{"formula": "Si(100)-(2×1) with the dangling bond of each dimer atom saturated by H", "case": "band of the C-C stretch of CH bonded to two C and Ru (the higher in wavenumber of 2 such; 2 modes per cell) at the reacting site after the step Si-H* + RuCp2 → Si-Ru(C5H5)* + CpH, 1.2 nm² cell", "xc": "DFT (PBEsol)", "remark": "the product may have lower forms", "mean length of the stretching bonds [Å]": 1.435}
{"formula": "amorphous SiO2 surface with 4.1 OH groups per nm²", "case": "band of the Si-O stretch of OH bonded to Si (mixed with the motion of the slab's own bonds; Si-O stretch of O bonded to Hf and Si; one mode per cell) at the reacting site before the step O-H* + (O)2HfCl2* → (O)3HfCl* + HCl (earlier: HfCl4 binds at O-H and loses Cl as HCl, then the grafted group loses Cl as HCl to another O-H), 1.5 nm² cell", "xc": "rev-vdW-DF2", "remark": "one small patch, and a learned potential made the glass", "mean length of the stretching bonds [Å]": 1.615}